First-principles data

BaBiBS4 [#12], (001) facet, terminated by 2 S over B by r2SCAN => change in distance of the outermost S atoms from the slab midplane on relaxation -0.08 angstrom
In3AsSe2S [Pmn21], (010) surface, ending in In over Se by r2SCAN+rVV10 => change in distance of the outermost In atoms from the slab midplane on relaxation -0.26 angstrom
CaSeO3 [#14], (10-1) facet, terminated by O over O and CaO by r2SCAN => change in distance of the outermost O atoms from the slab midplane on relaxation -0.01 angstrom
alpha-TiNI [Pmmn], (001) surface, ending in I over Ti by r2SCAN+rVV10 => change in distance of the outermost I atoms from the slab midplane on relaxation 0.00 angstrom
Ir3Si4 [Pnma], (011) surface, ending in Si over Si by r2SCAN => change in distance of the outermost Si atoms from the slab midplane on relaxation -0.25 angstrom
BiO2 (bismuth oxide) [#15], (20-1) facet, terminated by half a layer of Bi over 2 O by r2SCAN => change in distance of the outermost Bi atoms from the slab midplane on relaxation -0.16 angstrom
SmCuSi (samarium copper silicide) [#194], (10-10) facet, terminated by half a layer of Sm over CuSi by r2SCAN => change in distance of the outermost Sm atoms from the slab midplane on relaxation -0.09 angstrom
eta-Ti3NiAl2N, (100) facet, terminated by half a layer of Ti over Ti by r2SCAN => change in distance of the outermost Ti atoms from the slab midplane on relaxation -0.29 angstrom
Co5Si [Pmmn], (102) surface, ending in Co5Si over Co5Si by r2SCAN => change in distance of the outermost Si atoms from the slab midplane on relaxation 0.04 angstrom, change in distance of the outermost Co atoms from the slab midplane on relaxation -0.07 angstrom
olivine-type Tm2ZnS4, (001) facet, terminated by Zn over half a layer of S, S and 4 Tm by r2SCAN => change in distance of the outermost Zn atoms from the slab midplane on relaxation -0.35 angstrom
Ba2Cu2O3 (barium copper oxide) [#12], (001) facet, terminated by O over Ba by r2SCAN (remark: The ionisation energy lies outside the usual range, so it may be wrong) => change in distance of the outermost O atoms from the slab midplane on relaxation -1.93 angstrom
Sc6O (scandium oxide) [#162], (0001) facet, terminated by 3 Sc over O by r2SCAN => change in distance of the outermost Sc atoms from the slab midplane on relaxation -0.01 angstrom
Sr2Cu2HfS5 (strontium copper hafnium sulfide) [#12], (10-1) facet, terminated by Cu over S by r2SCAN => change in distance of the outermost Cu atoms from the slab midplane on relaxation -0.35 angstrom
Zr2Ta3Ir intermetallic [#194], (10-10) facet, terminated by half a layer of Ir over 2 Ta by r2SCAN => change in distance of the outermost Ir atoms from the slab midplane on relaxation -0.50 angstrom
SrGe2 [P-3m1], (0001) surface, ending in half a plane of Sr over Ge by r2SCAN => change in distance of the outermost Sr atoms from the slab midplane on relaxation -0.33 angstrom
perovskite-type LuRh3B, (110) facet, terminated by half a layer of Rh over LuRhB by r2SCAN => change in distance of the outermost Rh atoms from the slab midplane on relaxation -0.20 angstrom